Calculated properties

Ti2WSi2 (P4/mbm), neutral W vacancy, 30-atom cell, from the pure elements | LDA (remark: doubtful: it includes the strain energy of another functional's geometry) | ΔE_f: 2.84 eV
V4CrFe3 (P4/mmm), neutral Cr vacancy, 32-atom cell, from the pure elements | SevenNet-0 (machine-learned potential) | ΔE_f: 1.80 eV
LaInPo2 (Amm2), neutral In-on-La antisite, 24-atom cell, from the pure elements | r²SCAN+D3(BJ)+SOC (remark: doubtful: it includes the strain energy of another functional's geometry) | ΔE_f: 3.77 eV
tetragonal Zr3SiO8 (I-42m, No. 121), neutral Zr monovacancy (V_Zr) (8-fold site), 24-site supercell, all Δμ = 0 relative to the elemental phases | LAK (remark: doubtful: it includes the strain energy of another functional's geometry) | ΔE_f: 18.13 eV